compound & space group & system & method & remark & result \\
\hline
IrO2 & P42/mnm & Na on Ir's site, rich limits set by the pure elements or spontaneous vacancies, ignoring other compounds & PBEsol on r²SCAN geometries & not checked against measurements & heat of solution of bulk sodium at the Ir-rich limit -0.18 eV; heat of solution of bulk sodium at the O-rich limit -2.84 eV \\
reaction Ru(MeCp)2* → Ru(MeCp)* + (MeCp)* on Ru(0001) precovered with 7.5 O per nm² & - & supercell area of 1.59 nm² & r²SCAN+rVV10//rev-vdW-DF2 & the same calculation in rev-vdW-DF2 missed its lab check on clean surfaces' barriers; DFT didn't follow the whole path & activation energy from the adsorbed reactant 1.96 eV; transition-state energy referenced to the vapour-phase reactant 0.30 eV \\
gas-phase ligand exchange between VOCl3 and AlI3 to form VOCl2I and AlClI2 & - & - & r²SCAN-D4//ωB97X-D3(BJ) & not checked against measurements & reaction enthalpy ΔH_r (298 K) -10.0 kJ mol⁻¹ \\
isolated Re adatom on the bare AlN(10-10) surface & - & non-reacted adsorption configuration & HSE06+D3(BJ)//r²SCAN+rVV10 & the same calculation in r2SCAN+rVV10 missed its lab check & adsorption energy relative to the isolated gas-phase atom (positive = exothermic) 2.59 eV \\
hexagonal VSi2 (vanadium disilicide) & No. 180 & N_i diffusion, direction of minimum diffusion coefficient: [001] & RPBE + harmonic transition-state theory on rescaled r²SCAN geometries and vibrations & not checked against measurements & log₁₀[D(100 °C)/(m² s⁻¹)] -18.1; log₁₀[D(400 °C)/(m² s⁻¹)] -12.6; log₁₀[D(800 °C)/(m² s⁻¹)] -10.1; diffusion activation energy Q (from the slope of the Arrhenius plot at 400 °C) 0.91 eV; log₁₀ of the diffusivity prefactor in m²/s at 400 °C -5.8 \\
rhombohedral lanthanum aluminate & No. 167 & vanadium at the aluminum position, total magnetic moment 2 μB for q = 0 and 3 μB for q = -1 & DD-r²SCAN & such barriers missed their lab check, and real ones can be far lower & electron capture barrier E_b (classical, CCD, initial charge state q = 0) 0.08 eV; E_b (Marcus), electron capture, q = 0 0.07 eV \\
bare InAs(111)B surface in its (2×2) phase & - & reaction P2(g) → P2* (adsorption of a growth species), 1.92 nm² supercell & r²SCAN+rVV10 & not checked against measurements; a bond of the slab itself opens & energy change on adsorption ΔE -0.73 eV \\
cubic BAs & F-43m & interstitial H, net spin 1 μB at charge 0 and 0 μB at charge -1, in a metastable form at charge -1 & HISS & - & ΔQ (0/-1) 1.94 amu^½ Å; largest atom displacement on changing charge state, 0/-1 0.22 angstrom \\